Calculated properties

1. amorphous Ga-Zn-O with Ga:Zn = 1:1, Ga atom (bonded to 4 O; to 5 O without the defect; 1.92 Å from the defect) at an O vacancy (charge +2; the missing O was bonded to 2 Ga and 2 Zn; nearest metals Ga at 1.9 Å, Zn at 2.2 Å, Zn at 2.3 Å, Ga at 3.3 Å and Zn at 3.6 Å): LAK on r2SCAN geometries (remark: such values missed their lab check; a learned potential made the glass; includes a lasting rearrangement of the glass) quadrupole coupling C_Q of ⁷¹Ga -19.7 MHz
2. acetic acid adsorbed on bare ZrN(100), coverage 0.73 per nm², intact: r2SCAN+rVV10 (remark: at best metastable, as a reacted form is lower in r2SCAN+rVV10) deformation energy of the surface 1.06 eV, deformation energy of the adsorbate 3.99 eV, interaction energy of the deformed adsorbate and surface -6.81 eV, nonlocal dispersion term of the adsorption energy -0.29 eV
3. otherwise H-terminated Si(001)-2×1, band of the antisymmetric Ge-H stretch of GeH2 bonded to two Ge (one mode per cell) at the reacting site after the step Ge2H6(g) → Ge2H5* + H* (at the two atoms of one dimer (bare Si and bare Ge)), supercell cross-section 2.4 nm²: r2SCAN+rVV10 (remark: not checked against measurements; the product may have lower forms) infrared intensity (per cell, field normal to the surface) 9.3 km/mol
4. amorphous In-Ga oxide (In:Ga = 1:5), Ga atom (bonded to 4 O; 3.02 Å from the defect) at an O vacancy (charge 0; the missing O was bonded to 1 In and 2 Ga; nearest metals In at 1.8 Å, Ga at 1.8 Å, Ga at 3.0 Å, Ga at 3.1 Å and Ga at 3.5 Å): LAK on r2SCAN geometries (remark: such values missed their lab check; a learned potential made the glass) quadrupole coupling C_Q of ⁷¹Ga 25.2 MHz
5. amorphous Ru72Si18N10, melt-quenched: PBEsol (remark: a learned potential made the glass) density of states at the Fermi level 0.82 states/(eV atom)
6. GaSb (F-43m) with Si on 1.56% of the Ga sites (2.7×10²⁰ cm⁻³), periodic array of neutral dopants, at the undoped r2SCAN+rVV10 lattice, no spin-orbit coupling: TASK on r2SCAN geometries (remark: not checked against measurements) shift on doping of the lowest level into which the conduction band edge splits -0.100 eV, spectral weight of the lowest level into which the conduction band edge splits 81 %, shift on doping of the second-lowest level into which the conduction band edge splits 0.110 eV, spectral weight of the second-lowest level into which the conduction band edge splits 16 %
7. Si2 Ti1 in Cmcm, No. 63, Mo<sub>Ti</sub> center: optB86b-vdW on r2SCAN geometries (remark: not checked against measurements) solution energy (against bulk Mo and bulk Ti) 1.31 eV
8. bixbyite In<sub>2</sub>O<sub>3</sub>, Ag<sub>In</sub> center, charge +1, spin 1/2, on the In site with 6 O at a mean 2.18 Å, about Ci symmetry, nucleus: O with 3 In at 2.14 to 2.20 Å and 1 Ag at 2.24 Å, 2.24 Å from the atom with the most spin, mean of 2 alike: HSE06 isotropic ¹⁷O hyperfine coupling a -56.6 MHz, axial ¹⁷O hyperfine coupling b (A∥ = a + 2b) -41.7 MHz, quadrupole coupling eQVzz/h of ¹⁷O -3.68 MHz, field-gradient asymmetry η 0.51, net spin on the atom (in its Voronoi cell) 0.258 electrons, net s spin on the atom (in its PAW sphere) 0.009 electrons
9. SiHI2 adsorbed on Ni-terminated δ-Ni2Si(100) (axes b < a < c) precovered with 22.9 Ni per nm², cell cross-section 1.05 nm^2: RPBE//rev-vdW-DF2 (remark: the same calculation in rev-vdW-DF2 missed its lab check on clean surfaces; an adsorbed state may be short-lived) formation energy (against HI(g), SiH4(g) and H2(g)) -3.00 eV
10. β-Si<sub>3</sub>N<sub>4</sub>(0001) covered with NH<sub>2</sub> (6.0 nm⁻²) and NH (6.0 nm⁻²), loss peak (mostly the antisymmetric N-H stretch of weakly hydrogen-bonded NH2 bonded to Si) in the infrared difference spectrum (after less before, reacting groups only, field normal to the surface, 20 cm-1 line width) of the step Ru(chd)(CO)3 → Ru(chd)(CO)2* + CO (chd = 1,3-cyclohexadiene), supercell cross-section 1.5 nm²: r2SCAN+rVV10 (remark: not checked against measurements; the product may have lower forms) infrared intensity lost (per cell, as that of one line of the same height) 14 km/mol
11. Mg1 O1, Na<sub>Mg</sub>-H<sub>i</sub> complex, charge -1, spin 1/2, about C3v symmetry, nucleus: O with 1 H at 2.00 Å and 6 Mg at 2.05 to 2.19 Å, 2.0 Å from the atom with the most spin: DD-PBE0 on HSE06 geometries (remark: this charge is never the stable one) isotropic ¹⁷O hyperfine coupling a -76.5 MHz, axial ¹⁷O hyperfine coupling b (A∥ = a + 2b) -16.3 MHz, quadrupole coupling eQVzz/h of ¹⁷O -0.01 MHz, net spin on the atom (in its Voronoi cell) 0.094 electrons
12. an interstitial O2 molecule in amorphous In-Ga-Zn oxide (In:Ga:Zn = 1:3:6), mean over sites beside voids: HISS + transition-state theory with r2SCAN prefactors (remark: a learned potential made the glass; not checked against measurements; only 4 of 8 sites gave a value; it may sooner change its charge at most sites; a lower hop is often missed; one hop doesn't show how mobile it is) log10 of the lowest-barrier hop's rate per second (charge 0, O2 moves to another place, at 100 °C) -15.7, log10 of the lowest-barrier hop's rate per second (charge 0, O2 moves to another place, at 250 °C) -8.0, log10 of the lowest-barrier hop's rate per second (charge 0, O2 moves to another place, at 400 °C) -3.7
13. gaseous Fe(acac)3, name: tris(acetylacetonato)iron: ωB97M-V//ωB97X-D3(BJ) (remark: a ground state's spin is unsure; spin-contaminated) change in the cation's energy on relaxing from the neutral's geometry -0.43 eV
14. ordered In<sub>0.25</sub>Al<sub>0.75</sub>P in P-43m, No. 215, Pd<sub>In</sub> center, atomically ordered alloy: HSE06 distance from the Pd atom to its nearest neighbour, P (charge -2) 2.38 Å, displacement of the Pd atom from the lattice site (charge -2) 0.01 Å
15. Zn migration along the Ti-terminated Ir(111)/TiN(111) coincidence interface, commensurate 16:13 interface supercell, rotated 13.9°, TiN strained 0.8%/0.8%: PBEsol (remark: the same calculation in r2SCAN missed its lab check; an idealized interface; metastable, as the host can rebuild around the defect) energy of the pair of substitutional Zn and a vacancy on Ir sites above the most stable state of Zn there 1.53 eV
16. amorphous SiO<sub>2</sub> slab bearing 1.4 free OH groups per square nanometer, one impact of a neutral 5 eV Cl atom, incident along the normal, aimed at a point 0.1 Å from the highest Si atom, on a line that passes 1.28 Å from O at the top and 1.96 Å from H 0.1 Å above the top, slab at 0 K, at the moment of the greatest force on the projectile: r2SCAN molecular dynamics (remark: one trajectory, not a mean; a learned potential made the glass) force on the projectile 8.2 eV/Å, distance from the projectile to the nearest Si atom 1.91 Å, depth of the projectile (below the host's highest atom, negative above it) -0.90 Å
17. amorphous Ga2O3, O atom (neighbours Ga at 1.88 Å (which has 4 O), Ga at 1.90 Å (4 O), Ga at 1.94 Å (4 O); 2.56 Å from the defect) at an O vacancy (charge 0; the missing O was bonded to 3 Ga; nearest metals Ga at 1.4 Å, Ga at 1.8 Å, Ga at 2.2 Å, Ga at 2.8 Å and Ga at 3.0 Å): LAK with a full core hole on r2SCAN geometries (remark: such values missed their lab check; a learned potential made the glass) shift of the onset of the O K-edge absorption (relative to the same atom without the defect) -0.23 eV, shift of the centroid of the O K-edge absorption (relative to the same atom without the defect) -0.14 eV
18. amorphous In-Ga-Zn-O (In:Ga:Zn = 10:1:1), O atom (bonded to 3 In and 1 Zn; 2.90 Å from the defect) at an O vacancy (charge +2; the missing O was bonded to 2 In and 1 Ga; nearest metals Ga at 2.1 Å, In at 2.4 Å, In at 2.4 Å, Zn at 2.9 Å and In at 3.5 Å): HSE06 on r2SCAN geometries (remark: such values missed their lab check; a learned potential made the glass) quadrupole coupling C_Q of ¹⁷O -2.86 MHz
19. short-circuited Ti/wz-Zn<sub>0.67</sub>Mg<sub>0.33</sub>O/Ti heterostructure with all layers (0001)-oriented, 8 cation monolayers, zigzag-chain minority-cation order, hcp Ti epitaxially strained to the film, single-domain state: LDA on r2SCAN+rVV10 geometries (remark: the same calculation in HSE06 missed its lab check; an electrode reconstructed; an interface reacted; a band edge is near the Fermi level in r2SCAN+rVV10, so carriers may spill into the film) electron barrier (interface that the polarization points away from) -0.62 eV, electron barrier (interface that the polarization points toward) -0.40 eV, hole barrier (interface that the polarization points away from) 2.27 eV, hole barrier (interface that the polarization points toward) 2.06 eV
20. gas-phase abstraction Rh(EtCp)(CO)2 + Cl → Rh(cyclo[C(CHCH3)CHCHCHCH])(CO)2 + HCl: ωB97M-V//ωB97X-D3(BJ) (remark: this method missed its lab check on transition metals' reaction enthalpies) reaction enthalpy at 298 K -61.8 kJ/mol, Gibbs energy of reaction at 100 °C and 1 bar -73.5 kJ/mol, Gibbs energy of reaction at 200 °C and 1 bar -76.7 kJ/mol, Gibbs energy of reaction at 300 °C and 1 bar -79.9 kJ/mol, Gibbs energy of reaction at 400 °C and 1 bar -83.1 kJ/mol
21. wurtzite BeO with Zn on 16.7% of the cation sites, stress-free, one quasi-random Be40Zn8O48 cell: r2SCAN+rVV10 mean internal parameter u 0.3781
22. Ga1 N1, Pd<sub>Ga</sub> center, charge -1, spin 1, about Cs symmetry, nucleus: Ga with 4 N at 1.95 to 1.96 Å, 5.13 Å from the atom with the most spin: DD-PBE0 on HSE06 geometries (remark: the isotropic part lacks core polarization) isotropic ⁶⁹Ga hyperfine coupling a 8.76 MHz, axial ⁶⁹Ga hyperfine coupling b (A∥ = a + 2b) 0.79 MHz
23. otherwise clean GaAs(110), reaction C(CH3)3* → H* + CH2C(CH3)2(g) (β-hydride elimination; the group's β H atom goes to the Ga atom that bore the alkyl) at two bonded surface atoms (Ga-C(CH3)3 and bare As), 1.35 nm² cell: r2SCAN+rVV10 (remark: the surface rearranged as it relaxed) length of the new H-Ga bond in the product 1.55 Å
24. Rh(CH2CHCH2)(CH2CHCH) adsorbed on Al/Rh-terminated RhAl(110) precovered with 3.0 I per nm², 1.01 nm² cell: optB88-vdW//rev-vdW-DF2 (remark: the same calculation in rev-vdW-DF2 missed its lab check on clean surfaces) formation energy (against Rh(s), CH4(g) and H2(g)) 5.27 eV, change in adsorption energy from the clean surface (positive if weaker) 0.24 eV